DFT results

Sr2ZnBiN [P21/m], (10-1) surface, ending in Bi over Sr; r2SCAN+rVV10; calculated surface band gap: 0.00 eV
BaLa2PdO5 [P4/mbm, no. 127], (101) surface plane, terminated by La over 2 O; r2SCAN; calculated surface band gap: 1.28 eV
Ba2YCu5S6 [C2/m, no. 12], (100) surface plane, terminated by Ba over S; r2SCAN; calculated surface band gap: 0.96 eV
BaMn3(PO4)3 [Imma, no. 74], (011) surface plane, terminated by a half-occupied layer of MnO4 over 2 Mn; r2SCAN; calculated surface band gap: 0.00 eV
rutile-type magnesium hydride, (100) surface plane, terminated by H over Mg; r2SCAN; calculated surface band gap: 3.83 eV
MgTe2O5 [Pbcn, no. 60], (010) surface plane, terminated by MgO3 over 2 Te; r2SCAN; calculated surface band gap: 2.74 eV
Sm2(CN2)3 [C2/m], (010) surface, ending in Sm2(CN2)3 over Sm2(CN2)3; r2SCAN (remark: 4f levels left out); calculated surface band gap: 2.30 eV
antimony pentafluoride [C2/c, no. 15], (100) surface plane, terminated by F over F and SbF; r2SCAN+rVV10; calculated surface band gap: 4.79 eV
Ba2V2Te2O11 [P21/m, no. 11], (100) surface plane, terminated by O (out of VO) over O, V (out of VO) and O; r2SCAN; calculated surface band gap: 2.74 eV
Bi3AuO6 [P2/m, no. 10], (110) surface plane, terminated by O over O and O; r2SCAN; calculated surface band gap: 1.05 eV
La2CuScTe5 [Cmc21], (010) surface, ending in Te over ScTe; r2SCAN+rVV10; calculated surface band gap: 0.30 eV
orthorhombic perovskite barium hafnium sulfide, (001) surface plane, terminated by 2 S over S; r2SCAN; calculated surface band gap: 1.19 eV
As2SeS2 [P21/c, no. 14], (110) surface plane, terminated by a half-occupied layer of S over As, a half-occupied layer of S, As, S, As, a half-occupied layer of S and Se; r2SCAN+rVV10; calculated surface band gap: 1.23 eV
farringtonite-type cobalt orthophosphate, (011) surface plane, terminated by O (out of PO) over Co, O, P (out of PO) and O; r2SCAN+U; calculated surface band gap: 3.24 eV
sodium tetrahydrogallate [Cmcm, no. 63], (010) surface plane, terminated by 2 H over NaGa; r2SCAN; calculated surface band gap: 5.33 eV
sodium copper trifluoride [P21/c, no. 14], (010) surface plane, terminated by F over F and Na; r2SCAN; calculated surface band gap: 0.52 eV
RbZn4(BO3)3 [P2/c, no. 13], (001) surface plane, terminated by a half-occupied layer of RbBO over O; r2SCAN; calculated surface band gap: 3.44 eV
MgZnO2 [P3m1], (11-20) surface, ending in MgZnO2 over MgZnO2; r2SCAN; calculated surface band gap: 2.31 eV
La2Zr2O5Se2 [I4/mmm, no. 139], (001) surface plane, terminated by Se over La; r2SCAN; calculated surface band gap: 2.25 eV
Bi2(SeO3)2(SeO4) [C2/c, no. 15], (110) surface plane, terminated by a half-occupied layer of O over O and Se; r2SCAN; calculated surface band gap: 4.06 eV
PbC2O4·2H2O [Pnma], (100) surface, ending in 2 O over PbH2; r2SCAN+rVV10; calculated surface band gap: 3.28 eV
AgZnNiF6 [C2/c], (10-2) surface, ending in F over 2 F, F, AgZnNi and 2 F; r2SCAN+U; calculated surface band gap: 0.13 eV
Ba3Ga3N5 [C2/c, no. 15], (001) surface plane, terminated by a half-occupied layer of Ba over N; r2SCAN; calculated surface band gap: 0.12 eV
RbNaS [P4/nmm, no. 129], (101) surface plane, terminated by Rb over Na; r2SCAN+rVV10; calculated surface band gap: 2.43 eV